{"compound": "As at a Si site of the [001] Σ5 (310) symmetric tilt grain boundary in C1 (CaF2-type) CoSi2", "system": "solute coverage of one atom per 0.89 nm²", "method": "r²SCAN", "remark": "not checked against measurements", "segregation energy from a substitutional site in bulk CoSi2 (negative if bound) (most stable site) [eV]": -0.73}